When orthorhombic KFeCl3 (No. 62) (+0.75% biaxial strain in the (010) plane) is calculated with DFT (PBEsol), the longest distance from K to its first shell of neighbours is 3.351 Å and the strain normal to the (010) plane is -0.420 %.
We ran DFT-LDA on K2NiAs2 (Cmcm) (+2.4% biaxial strain in the (100) plane) and found that its longest distance from K to its first shell of neighbours is 4.048 Å and its strain normal to the (100) plane is -1.354 %.
When KBSi2O6 (P212121) (+1.5% uniaxial strain along [001]) is calculated with r2SCAN meta-GGA, the longest distance from K to its first shell of neighbours is 2.693 Å and the mean transverse strain is -0.257 %.
We ran DFT (PBE) on orthorhombic KScHf2O6 (No. 38) (at 7.5 GPa) and found that its longest distance from K to its first shell of neighbours is 3.564 Å and its change in volume is -4.864 %.
We ran DFT (PBE) on orthorhombic K2Zn3P2Br2 (No. 46) and found that its longest distance from K to its first shell of neighbours is 4.364 Å.
When orthorhombic KAuS (No. 63) (-1.6% uniaxial strain along [001]) is calculated with DFT (PBEsol), the longest distance from K to its first shell of neighbours is 3.825 Å.
We ran r2SCAN meta-GGA on orthorhombic KCu2TaSe4 (No. 40) (-2% biaxial strain in the (010) plane) and found that its longest distance from K to its first shell of neighbours is 3.834 Å and its strain normal to the (010) plane is 1.676 %.
When monoclinic K4P3Br3 (No. 8) (at 4.5 GPa) is calculated with DFT (PBE) (remark: doubtful), the longest distance from K to its first shell of neighbours is 3.738 Å.
We ran DFT (PBEsol) on KNa2Cl3 (Immm) (+3% uniaxial strain along [100]) and found that its longest distance from K to its first shell of neighbours is 3.053 Å and its mean transverse strain is -0.846 %.
We ran DFT (PBEsol) on KY2CuS4 (Cmcm) (+0.5% biaxial strain in the (001) plane) and found that its longest distance from K to its first shell of neighbours is 3.199 Å and its strain normal to the (001) plane is -0.312 %.
When monoclinic KInP2S7 (No. 5) (-0.75% biaxial strain in the (001) plane) is calculated with DFT (PBEsol), the longest distance from K to its first shell of neighbours is 3.501 Å and the strain normal to the (001) plane is 0.652 %.
We ran DFT-LDA on monoclinic RbKH4N2 (No. 6) (-0.75% uniaxial strain along [100]) and found that its longest distance from K to its first shell of neighbours is 3.001 Å and its mean transverse strain is 0.212 %.
We ran DFT (PBE) on monoclinic KMnS2 (No. 15) (-0.8% uniaxial strain along [100]) and found that its longest distance from K to its first shell of neighbours is 3.527 Å and its mean transverse strain is 0.211 %.
We ran DFT (PBE) on monoclinic KFeSe2 (No. 15) (-3% biaxial strain in the (001) plane) (remark: not the ground state) and found that its longest distance from K to its first shell of neighbours is 3.504 Å and its strain normal to the (001) plane is 1.389 %.
We ran DFT (PBE) on orthorhombic KSn3P3 (No. 62) (-1.2% uniaxial strain along [010]) and found that its longest distance from K to its first shell of neighbours is 3.448 Å and its mean transverse strain is 0.517 %.
We ran DFT-LDA on orthorhombic K2Se3 (No. 36) (-3% biaxial strain in the (010) plane) and found that its longest distance from K to its first shell of neighbours is 3.688 Å and its strain normal to the (010) plane is 2.907 %.